{"formula": "clean AlN(10-10) surface", "case": "surface N atom (bonded to 3 Al, and to Si of the adsorbate; 0.2 Å above the adsorbate-free surface's top heavy atom) beside reacted SiMe2(NMe2)2 (split into C4H12NSi (on Al and N) and C2H6N (on Al)), 1.08 nm⁻² coverage", "xc": "r2SCAN+rVV10", "remark": "other products may be lower", "d_min(N–Al) [Å]": 1.94, "maximum N–Al bond length [Å]": 1.96, "N–Si bond length to the adsorbate [Å]": 1.76}